Computed values

1. SrAu$_4$Zn$_2$ (space group I4/mmm): r2SCAN meta-GGA K$_0$ 97 GPa
2. ordered BaHf$_{0.5}$Ti$_{0.5}$O$_3$ (space group Fm-3m): r2SCAN meta-GGA K$_0$ 176 GPa
3. YNpO$_4$(OH)$_2$ (space group P-1): r2SCAN meta-GGA K$_0$ 41 GPa
4. Ag5Al7 (space group Amm2): r2SCAN meta-GGA K$_0$ 99 GPa
5. BaTiF$_6$ (space group R-3m): r2SCAN meta-GGA K$_0$ 59 GPa
6. ordered LaGe$_{0.5}$Si$_{1.5}$ (space group Imm2): r2SCAN meta-GGA K$_0$ 78 GPa
7. Na$_3$DyCl$_6$ (space group P2$_1$/c): r²SCAN+rVV10 K$_0$ 25 GPa
8. YNiGe2 (space group Cmcm): r2SCAN meta-GGA K$_0$ 110 GPa
9. EuNi5As3 (space group Cmcm): r2SCAN meta-GGA K$_0$ 138 GPa
10. krausite (KFe(SO$_4$)$_2$·H$_2$O): r²SCAN+U K$_0$ 33 GPa
11. VPtGa (space group P2$_1$/m): r2SCAN meta-GGA K$_0$ 161 GPa
12. Mg$_3$Pd$_4$Al (space group I4/mmm): r2SCAN meta-GGA K$_0$ 117 GPa
13. Y$_4$SiS$_3$ (space group I4/mmm): r2SCAN meta-GGA K$_0$ 89 GPa
14. C$_{10}$H$_{12}$CdN$_{10}$O$_4$S$_2$ (space group P2$_1$/c): r²SCAN+rVV10 K$_0$ 18 GPa
15. SrCo$_2$Ga$_9$ (space group P6/mmm): r2SCAN meta-GGA K$_0$ 87 GPa
16. SrPt3Ge (space group I4mm): r2SCAN meta-GGA K$_0$ 134 GPa